Compound; Space group; Functional; Remark; Largest {hkl} Wulff area fraction [%]
Li4MgAl; Immm; r2SCAN+rVV10; 37% if the elements aren't told apart; 21
La8P4Se3; C2/m; r2SCAN+rVV10; 99% if the elements aren't told apart; 33